DFT results

anti-NiAs-type NbN by RPBE//rev-vdW-DF2 (remark: not checked against measurements) → E_f -0.9 eV/atom [measured: NbN (hexagonal): formation enthalpy = -56.8 kcal/mol]
NbZn₂ Laves phase by RPBE//rev-vdW-DF2 (remark: not checked against measurements) → E_f -0.1 eV/atom
hexagonal TaSi₂ by optB88-vdW//rev-vdW-DF2 in VASP → E_f -0.3 eV/atom [measured: formation enthalpy = -28 kcal/mol (approximate value)]
3C-SiC [F-43m] by RPBE//rev-vdW-DF2 (remark: not checked against measurements) → E_f -0.2 eV/atom [measured: formation enthalpy = -65.3 kJ/mol (β, cubic, 298 K)]